First-principles data

formula; symmetry; system; theory; result
NiCo2Si3; P4/mmm, No. 123; fixed RuCo2Si3 cell; DFT-LDA; density of states within about 0.2 eV of the Fermi level 0.664 states/eV per atom
LaScS2; R3m, No. 160; fixed LaYS2 cell; AM05; density of states within about 0.2 eV of the Fermi level 0.369 states/eV per atom
MoPt2Cu; P4/mmm, No. 123; -; TPSS; "density of states within about 0.2 eV of the Fermi level 0.529 states/eV per atom; mean Fermi velocity 5.397 10⁵ m/s"
Zr4N3O; Cmmm, No. 65; -; AM05; density of states within about 0.2 eV of the Fermi level 0.360 states/eV per atom
Ta2Se; P4/nmm, No. 129; under biaxial strain of +3% in the (001) plane, other dimensions fixed; SCAN+rVV10; "density of states within about 0.2 eV of the Fermi level 0.518 states/eV per atom; energy relative to the unstrained cell 36.25 meV/atom; mean in-plane stress, positive in tension 10.06 GPa"
CuAl; P6/mmm, No. 191; -; DFT-LDA; density of states within about 0.2 eV of the Fermi level 0.286 states/eV per atom
CuBrCl; P21/m; -; rVV10+SOC; "density of states within about 0.2 eV of the Fermi level 0.732 states/eV per atom; largest orbital moment on one atom, in size 0.004 μB"
AgSn2; R-3m, No. 166; -; DFT-LDA; "density of states within about 0.2 eV of the Fermi level 0.440 states/eV per atom; mean Fermi velocity 10.05 10⁵ m/s"
Mg4IrAuSn2; P-6m2, No. 187; -; rVV10; density of states within about 0.2 eV of the Fermi level 0.311 states/eV per atom
Ti2Al; P63/mmc, No. 194; -; DFT-LDA; density of states within about 0.2 eV of the Fermi level 1.102 states/eV per atom
Ba4GeP; P4/mmm, No. 123; under +3.6% shear between [110] and [001]; OFR2; "density of states within about 0.2 eV of the Fermi level 0.670 states/eV per atom; energy relative to the unstrained cell 0.472 meV/atom; shear stress 0.246 GPa"
AlB2-type CaSi2; P6/mmm, No. 191; under 2.5 GPa pressure; BLYP; "density of states within about 0.2 eV of the Fermi level 0.543 states/eV per atom; mean Fermi velocity 6.527 10⁵ m/s"
Ni3Ag3Sn2; P-6m2, No. 187; -; r²SCAN; density of states within about 0.2 eV of the Fermi level 0.583 states/eV per atom
V; Fddd, No. 70; -; HSE; "density of states within about 0.2 eV of the Fermi level 0.879 states/eV per atom; mean Fermi velocity 5.064 10⁵ m/s"
Ru2Ni3Ag; P4/mmm, No. 123; -; vdW-DF2; density of states within about 0.2 eV of the Fermi level 1.341 states/eV per atom
TiMo2Ir; F-43m; -; MS1; "density of states within about 0.2 eV of the Fermi level 0.737 states/eV per atom; mean Fermi velocity 3.539 10⁵ m/s"
Ga3AlN3Sb; Cm; +2.4% biaxial strain in the (001) plane; GGA-PBEsol; "density of states within about 0.2 eV of the Fermi level 0.037 states/eV per atom; energy relative to the unstrained cell 7.573 meV/atom; mean in-plane stress, positive in tension 3.454 GPa"
Rh2GaGe; Fm-3m, No. 225; -; PBEsol+SOC; density of states within about 0.2 eV of the Fermi level 0.936 states/eV per atom
Y2RuZn2; I4/mmm, No. 139; fixed Sc2RuZn2 cell; r2SCAN+D3(BJ); density of states within about 0.2 eV of the Fermi level 0.348 states/eV per atom
CuZn2WAs4; I-42m, No. 121; -; rev-vdW-DF2; density of states within about 0.2 eV of the Fermi level 0.526 states/eV per atom
Sc2ZrAuCu2Al3; Amm2; -; r²SCAN; density of states within about 0.2 eV of the Fermi level 0.612 states/eV per atom
Ir2PdGa3; P4/mmm, No. 123; under +3% shear between [100] and [001]; v2-sregTM; density of states within about 0.2 eV of the Fermi level 0.236 states/eV per atom
Cu6MgAl; Fm-3m, No. 225; -; r²SCAN; density of states within about 0.2 eV of the Fermi level 0.289 states/eV per atom
Hf4Fe; I4/m, No. 87; under 6 GPa pressure; LDA+SOC; "density of states within about 0.2 eV of the Fermi level 1.087 states/eV per atom; largest spin moment on one atom 0.022 μB"